Simulation summary

Crystal  Symmetry  Theory  Result
PrCdGa  P-62m  DFT-r2SCAN  Pr 5d PDOS at E_F (states/eV/Pr atom) 0.25; Cd 4d PDOS at E_F (states/eV/Cd atom) 0.003; Ga 4s PDOS at E_F (states/eV/Ga atom) 0.002; Ga 4p PDOS at E_F (states/eV/Ga atom) 0.10
BaIn4Pd2Y  No. 38  DFT-r2SCAN  Ba 5d PDOS at E_F (states/eV/Ba atom) 0.40; Y 4d PDOS at E_F (states/eV/Y atom) 0.83; Pd 4d PDOS at E_F (states/eV/Pd atom) 0.13; In 5s PDOS at E_F (states/eV/In atom) 0.061; In 5p PDOS at E_F (states/eV/In atom) 0.35